Calculated properties

Calculations on the aqueous [SrBr(H₂O)₆]⁺ ion (pentagonal bipyramidal, singlet) with B3LYP-D4/C-PCM with no outer waters yield an internuclear distance of the Sr–Br bond of 3.031 angstrom, a distance from Sr to the nearest coordinated water oxygen of 2.580 angstrom and a maximum Sr–O distance to coordinated water of 2.612 angstrom.